Computed values

Task: estimate the r2SCAN+rVV10 with HSE06 band edges result for cubic MgS(100) contacted by hexagonal Ta2GaC(0001) (remark: this method failed a lab check: a barrier's change between two metals on one substrate).
Answer: electron barrier 0.59 eV and hole barrier 3.24 eV